Calculated properties

[PBEsol] molybdenum (Im-3m, No. 229), Ge substituting for Mo at a ⟨100⟩ edge dislocation, dislocation with b = ⟨100⟩ lying along ⟨011⟩ in the (011) slip plane, defect–image distance 8.9 Å along the line: shortest interatomic distance to Ge in the bulk crystal = 2.73 angstrom, Löwdin charge of Ge in the bulk = -0.47 e
[r2SCAN+rVV10] monolayer WS2 with an adsorbed W_5 cluster, most stable cluster geometry obtained, surface reaction not included (remark: this method missed its lab check; the intact adatom is only metastable; rests on an intact structure that is metastable against reacting with the surface): energy gain per atom on clustering of isolated adatoms (positive if clustering is favourable) = 3.18 eV, dissociation energy for loss of one atom as an isolated adatom = 4.03 eV